Calculated properties

When lithium orthoniobate (space group P2/c) is calculated with r²SCAN, the highest infrared-active longitudinal optical mode frequency is 830 cm⁻¹.
We ran r2SCAN and r2SCAN+rVV10 on BaYAgSeS2 (space group Cmcm) and found that its highest infrared-active longitudinal optical mode frequency is 284 cm⁻¹.
We ran r2SCAN+rVV10 and PBEsol+U on In₄MnZnS₈ (space group Cm) and found that its highest infrared-active longitudinal optical mode frequency is 392 cm⁻¹.
When MgGa2SiAs4 (space group I-42m) is calculated with r²SCAN, the highest infrared-active longitudinal optical mode frequency is 397 cm⁻¹.
When Ga₂Ca₃P₄ (space group C2/c) is calculated with r²SCAN, the highest infrared-active longitudinal optical mode frequency is 387 cm⁻¹.
We ran r2SCAN and r2SCAN+rVV10 on rock-salt strontium sulfide and found that its highest infrared-active longitudinal optical mode frequency is 293 cm⁻¹. When it is measured, the zone-centre LO phonon is 282 cm⁻¹.
We ran r2SCAN+U and HSE06 on FeNiO₃ (space group R3) and found that its highest infrared-active longitudinal optical mode frequency is 618 cm⁻¹.
When ordered Mg₀.₅Zn₀.₅S (space group P-4m2) is calculated with r²SCAN, the highest infrared-active longitudinal optical mode frequency is 423 cm⁻¹.
We ran r2SCAN+U and HSE06 on Ti₃Zn₂MgO₈ (space group C2/m) and found that its highest infrared-active longitudinal optical mode frequency is 728 cm⁻¹.
When cubic double perovskite barium zinc tungstate is calculated with r²SCAN, the highest infrared-active longitudinal optical mode frequency is 699 cm⁻¹.
We ran r²SCAN on Sc₂BaGe₃O₁₀ (space group P2₁/m) and found that its highest infrared-active longitudinal optical mode frequency is 892 cm⁻¹.
We ran r2SCAN and r2SCAN+rVV10 on InGeTe3 (space group P-31m) and found that its highest infrared-active longitudinal optical mode frequency is 241 cm⁻¹.
We ran r2SCAN+U and HSE06 on BaLaMnNbO6 (space group P1) and found that its highest infrared-active longitudinal optical mode frequency is 740 cm⁻¹.
We ran r2SCAN+U and HSE06 on CrTa₃P₆O₂₄ (space group R3) and found that its highest infrared-active longitudinal optical mode frequency is 1306 cm⁻¹.
When defect chalcopyrite CdAl2Te4 (space group I-4) is calculated with r2SCAN and r2SCAN+rVV10, the highest infrared-active longitudinal optical mode frequency is 338 cm⁻¹.
When CaSr₂O₃ (space group P-3m1) is calculated with r²SCAN, the highest infrared-active longitudinal optical mode frequency is 505 cm⁻¹.
We ran r²SCAN on V₂Bi₄O₁₁ (space group Cm) and found that its highest infrared-active longitudinal optical mode frequency is 959 cm⁻¹.
We ran r2SCAN and r2SCAN+rVV10 on Ca₅BaTe₆ (space group C2/m) and found that its highest infrared-active longitudinal optical mode frequency is 225 cm⁻¹.
When Ca2MgBi2 (space group Cmc21) is calculated with r2SCAN and r2SCAN+rVV10, the highest infrared-active longitudinal optical mode frequency is 263 cm⁻¹.
When Ge3AsP2 (space group C2/m) is calculated with r2SCAN and r2SCAN+rVV10, the highest infrared-active longitudinal optical mode frequency is 380 cm⁻¹.
When W2MoS6 (space group P3m1) is calculated with r2SCAN and r2SCAN+rVV10, the highest infrared-active longitudinal optical mode frequency is 473 cm⁻¹.
When CoSr₂SbO₆ (space group C2/m) is calculated with r2SCAN+U and HSE06, the highest infrared-active longitudinal optical mode frequency is 778 cm⁻¹.
We ran r²SCAN on Ca2Sb2O7 (space group Fd-3m) and found that its highest infrared-active longitudinal optical mode frequency is 780 cm⁻¹.
When VMgAgO₄ (space group I-4) is calculated with r²SCAN, the highest infrared-active longitudinal optical mode frequency is 914 cm⁻¹.